Calculated properties

[PBEsol on HSE06 geometries] silicon, iron on a lattice site, charge 0, spin 2, about Cs symmetry, nucleus: Si with 4 Si at 2.35 to 2.36 Å, 5.94 Å from the atom with the most spin, mean of 2 alike (remark: not a gapped ground state in this method): spin-up minus spin-down electron count in the atom's Voronoi cell = 0.022 electrons
[DD-PBE0 on HSE06 geometries] beta-silicon carbide, vacancy–vacancy complex (V_C–V_Si), 3C polytype, charge 0, spin 1, about C3v symmetry, nucleus: Si with 4 C at 1.83 to 1.91 Å, 1.83 Å from the atom with the most spin, mean of 3 alike: spin-up minus spin-down electron count in the atom's Voronoi cell = 0.004 electrons
[HSE06] monoclinic hafnium oxide [P2_1/c], tungsten in an interstitial position, charge -3, spin 1/2, about C1 symmetry, nucleus: W with 4 O at 2.09 to 2.23 Å and 6 Hf at 2.57 to 2.75 Å, part of the defect and with the most spin (remark: this charge is never the stable one): spin-up minus spin-down electron count in the atom's Voronoi cell = 0.454 electrons, s-projected spin magnetization within the atom's PAW sphere = 0.113 electrons, local p-channel spin population (PAW-sphere projection) = 0.008 electrons, N_d↑ − N_d↓ in the atom's PAW sphere = 0.270 electrons, atomic f spin population ρ_f (PAW sphere) = 0.001 electrons
[r2SCAN on HSE06 geometries] β-silicon nitride, zirconium on the silicon site, charge -1, spin 1/2, about Cs symmetry, nucleus: Si with 4 N at 1.65 to 1.75 Å, 3.06 Å from the atom with the most spin, mean of 2 alike: spin-up minus spin-down electron count in the atom's Voronoi cell = 0.013 electrons